CsTl₂NbTe₄ (I4̄2m)
functional: AK13
reciprocal of the direction-averaged inverse hole effective mass: 0.697 m_0

YBrClI (P1̄), uniaxial strain ∥ [010]: +1%
functional: r2SCAN+D3(BJ)
reciprocal of the direction-averaged inverse hole effective mass: 3.564 m_0
ΔE vs. the undeformed cell: 0.484 meV/atom
σ_uniaxial (tensile > 0): 0.509 GPa

FeGa3 (P42/mnm)
functional: DFT-r2SCAN
reciprocal of the direction-averaged inverse hole effective mass: 1.736 m_0

Zn₄MnSe₄Te (I4̄)
functional: DFT-r2SCAN
reciprocal of the direction-averaged inverse hole effective mass: 0.276 m_0
Voigt–Reuss–Hill shear modulus: 25.12 GPa
Young's modulus (Voigt–Reuss–Hill average): 66.01 GPa
elastic stiffness c11: 86.72 GPa
elastic stiffness c12: 42.13 GPa
elastic stiffness c13: 48.71 GPa

Au₂AsPS₈ (P4̄)
functional: vdW-DF-cx
reciprocal of the direction-averaged inverse hole effective mass: 1.166 m_0

ZrTiPt₂Si₂ (R3m)
functional: DFT-r2SCAN
reciprocal of the direction-averaged inverse hole effective mass: 0.580 m_0
Voigt–Reuss–Hill shear modulus: 72.59 GPa
Young's modulus (Voigt–Reuss–Hill average): 190.9 GPa
elastic stiffness c11: 280.7 GPa
elastic stiffness c12: 121.5 GPa

BeHgSiSe₄ (I4̄)
functional: DFT-r2SCAN
remark: doubtful
reciprocal of the direction-averaged inverse hole effective mass: 0.917 m_0

Be₂Zn₅S₇ (R3m), (0001)-plane biaxial strain: +3%
functional: DFT-PBEsol
reciprocal of the direction-averaged inverse hole effective mass: 0.517 m_0
ΔE vs. the undeformed cell: 15.15 meV/atom
mean in-plane stress (negative in compression): 4.516 GPa

Sr₃HfZrO₇ (I4mm)
functional: DFT-r2SCAN
reciprocal of the direction-averaged inverse hole effective mass: 1.406 m_0

SnPt₂Se₆ (C2/m), uniaxial strain ∥ [010]: +0.5%
functional: r2SCAN+D3(BJ)
reciprocal of the direction-averaged inverse hole effective mass: 0.471 m_0
ΔE vs. the undeformed cell: 0.239 meV/atom
σ_uniaxial (tensile > 0): 0.652 GPa

Ba₂GeSe₄ (P2₁/m), (100)-plane biaxial strain: +3%
functional: DFT-r2SCAN
reciprocal of the direction-averaged inverse hole effective mass: 0.601 m_0
ΔE vs. the undeformed cell: 6.958 meV/atom
mean in-plane stress (negative in compression): 1.208 GPa

Mg₅SnSTeSe₄ (Cm)
functional: DFT-r2SCAN
reciprocal of the direction-averaged inverse hole effective mass: 0.430 m_0

Li₇TaO₆ (R3), shear strain of +4.5% between the [112̄0] and [11̄00] directions
functional: DFT-r2SCAN
reciprocal of the direction-averaged inverse hole effective mass: 1.226 m_0
ΔE vs. the undeformed cell: 3.254 meV/atom
σ_shear: 2.503 GPa

CdSnP₂ chalcopyrite, (100)-plane biaxial strain: +2%
functional: DFT-PBEsol
remark: doubtful: the gap is so narrow that the bands may be inverted
reciprocal of the direction-averaged inverse hole effective mass: 0.065 m_0

C₁₈H₁₄O₂Se₂ (P1̄), (010)-plane biaxial strain: -1.5%
functional: r2SCAN+D3(BJ)
remark: doubtful
reciprocal of the direction-averaged inverse hole effective mass: 1.232 m_0

C₈H₄N₂O₂ (P2₁/c)
functional: r2SCAN+D3(BJ)
reciprocal of the direction-averaged inverse hole effective mass: 2.457 m_0